Computed values

Within DFT (PBEsol), the (101) surface of Fe4CoB3 (space group I4/mcm) is found to have an electron work function of 4.92 eV.
the GaCo$_{4}$Fe$_{2}$Si(001) surface (space group P4/mmm) was studied in r2SCAN meta-GGA, where its electron work function equals 4.15 eV.
Within r2SCAN meta-GGA, the Fe$_{5}$SrP$_{3}$(001) surface (space group Cmcm) is found to have an electron work function of 3.40 eV.
Within r2SCAN meta-GGA, the FeThY$_{2}$C$_{3}$(110) surface (space group P4/mmm) is found to have an electron work function of 3.21 eV.
the Th$_{4}$NiN$_{4}$(114) surface (space group I4/mmm) (nonmagnetic calculation) was studied in r2SCAN meta-GGA, where its electron work function equals 2.23 eV.
Within r2SCAN meta-GGA, the MoSi(110) surface (space group Pm$\bar{3}$m) is found to have an electron work function of 4.66 eV.
Within DFT (PBEsol), the Th$_{2}$CrN$_{4}$(114) surface (space group I4/mmm) (nonmagnetic calculation) is found to have an electron work function of 3.26 eV.
The (20-21) surface of Mn6Si2B (space group P-62m) was studied in r2SCAN meta-GGA, where its electron work function equals 4.13 eV.
the Zn$_{2}$Ru$_{4}$Mn$_{2}$Mo$_{2}$TiSb(102) surface (space group I4/mmm) was studied in r2SCAN meta-GGA, where its electron work function equals 4.25 eV.
the Mn$_{2}$HfB$_{4}$(015) surface (space group Immm) was studied in r2SCAN meta-GGA, where its electron work function equals 4.26 eV.
Within r2SCAN meta-GGA, the Nb$_{2}$RuBa$_{2}$KO$_{9}$(10$\bar{1}$0) surface (space group P6$_{3}$/mmc) is found to have an electron work function of 3.55 eV.
the PdNb$_{3}$(111) surface (space group Pm$\bar{3}$n) was studied in r2SCAN meta-GGA, where its electron work function equals 3.82 eV.
the Ir$_{3}$B(01$\bar{1}$8) surface (space group R$\bar{3}$c) was studied in r2SCAN meta-GGA, where its electron work function equals 5.52 eV.
the InCo$_{2}$Zr$_{2}$(111) surface (space group P4/mbm) was studied in r2SCAN meta-GGA, where its electron work function equals 3.83 eV.
Within r2SCAN meta-GGA, the Al$_{2}$Os$_{4}$WTa(112) surface (space group P4/mmm) is found to have an electron work function of 4.83 eV.
Within r2SCAN meta-GGA, the Rh$_{2}$V(101) surface (space group Immm) is found to have an electron work function of 4.78 eV.
the V$_{3}$BO(130) surface (space group Cmcm) was studied in r2SCAN meta-GGA, where its electron work function equals 3.97 eV.
the MnGe$_{2}$(101) surface (space group I4/mcm) was studied in r2SCAN meta-GGA, where its electron work function equals 4.42 eV.
The (211) surface of Pd2Se (space group Pnma) was studied in r2SCAN meta-GGA, where its electron work function equals 5.10 eV.
Within r2SCAN meta-GGA, the TaHf$_{2}$C$_{2}$N(01$\bar{1}$3) surface (space group P$\bar{3}$m1) is found to have an electron work function of 3.39 eV.
Within DFT (PBEsol), the (01-12) surface of NbCr2C2 (space group P-3m1) (no spin) is found to have an electron work function of 4.25 eV.
The (010) surface of Cr2FeP3 (space group Pnma) was studied in r2SCAN meta-GGA, where its electron work function equals 4.85 eV.
Within r2SCAN meta-GGA, the orthorhombic Mn$_{2}$B(101) surface (space group Fddd) is found to have an electron work function of 4.64 eV.
Within r2SCAN meta-GGA, the NiCrSm$_{2}$Si$_{4}$(103) surface (space group Pmmn) is found to have an electron work function of 3.49 eV.
the L21 GaVNi$_{2}$(331) surface (nonmagnetic calculation) was studied in r2SCAN meta-GGA, where its electron work function equals 4.82 eV.
The (10-10) surface of GaTi3N2 (space group P63/mmc) was studied in r2SCAN meta-GGA, where its electron work function equals 4.03 eV.
Within r2SCAN meta-GGA, the CoY(21$\bar{3}$0) surface (space group P6$_{3}$/mmc) is found to have an electron work function of 3.14 eV.
Within r2SCAN meta-GGA, the Mn$_{4}$NaN$_{4}$(130) surface (space group I4/m) is found to have an electron work function of 3.49 eV.
The (101) surface of Co2Be (space group I4/mcm) was studied in DFT (PBEsol), where its electron work function equals 4.72 eV.
Within r2SCAN meta-GGA, the (10-17) surface of V2Cr2C3 (space group R-3m) is found to have an electron work function of 4.35 eV.
the Co$_{2}$Cr$_{3}$SiC(100) surface (space group Fd$\bar{3}$m) was studied in r2SCAN meta-GGA, where its electron work function equals 3.75 eV.
Within r2SCAN meta-GGA, the orthorhombic CoTe$_{2}$(010) surface (space group Pnnm) is found to have an electron work function of 4.66 eV.